Task: estimate the HSE06 result for a Si atom (bonded to 3 Si at 2.32 to 2.33 Å; 0.0 Å from the defect's centre; 1.1 Å into the Si from the interface) at a Si dangling bond (backed by three Si, a model of the Pb1 centre) (charge 0; spin moment 1 μB; 1.1 Å into the Si from the interface) in a stack of Si(001)–Si4O5N2 interface (remark: one small model of the interface).
Answer: net charge on Si from ground-state IAO population analysis -0.07 e

Task: estimate the HSE06 result for a Si atom (bonded to 3 Si at 2.34 to 2.39 Å and 1 As at 2.42 Å; bonded to the added As; 2.0 Å into the Si0.75Ge0.25 from the interface) at a Si dangling bond (backed by three Si) with As in place of the Si (charge 0; 0.6 Å into the Si0.75Ge0.25 from the interface) in a stack of SiO2 on the (001) surface of Si0.75Ge0.25 constrained in plane to the silicon lattice (remark: one small model of the interface; the alloy is an ordered stand-in).
Answer: net charge on Si from ground-state IAO population analysis -0.01 e

Task: estimate the HSE06 result for a Si atom (bonded to 4 O at 1.61 to 1.63 Å; 5.3 Å into the amorphous SiO2 from the interface at the C face (000-1) of 4H-SiC) in a stack of 4H-SiC/SiO2 heterostructure formed on the polar faces (model no. 3) (remark: one small model of the interface).
Answer: net charge on Si from ground-state IAO population analysis 1.85 e

Task: estimate the HSE06 result for a Si atom (bonded to 1 Si at 2.36 Å and 3 Ge at 2.38 to 2.39 Å; 7.4 Å into the Si0.5Ge0.5 from the Si0.5Ge0.5/SiO2 interface at the channel's lower face) in a stack of HfO2/SiO2 on Si0.5Ge0.5(001) strained to Si (remark: one small model of the interface; the alloy is an ordered stand-in).
Answer: net charge on Si from ground-state IAO population analysis 0.07 e